DFT (r2SCAN) run on tetragonal Ga2LaPtSi [I4mm] finished: elastic constant (C11) = 156 GPa, elastic constant (C12) = 68.5 GPa, elastic constant (C13) = 76.1 GPa, elastic constant (C33) = 161 GPa, elastic constant (C44) = 59.8 GPa, elastic constant (C66) = 53.0 GPa
DFT (r2SCAN) run on monoclinic GaNi4Ti [C2/m] finished: elastic constant (C46) = -6.8 GPa
DFT (r2SCAN) run on monoclinic C5Ta2Ti4 [C2/m] finished: elastic constant (C11) = 422 GPa, elastic constant (C12) = 115 GPa, elastic constant (C13) = 130 GPa, elastic constant (C22) = 456 GPa, elastic constant (C23) = 128 GPa, elastic constant (C33) = 459 GPa
r²SCAN+U run on CsFe2P5O16 [Pc] finished: elastic constant (C44) = 31.9 GPa, elastic constant (C55) = 31.4 GPa, elastic constant (C66) = 38.0 GPa, elastic constant (C15) = -3.3 GPa, elastic constant (C25) = -12.0 GPa, elastic constant (C35) = -13.4 GPa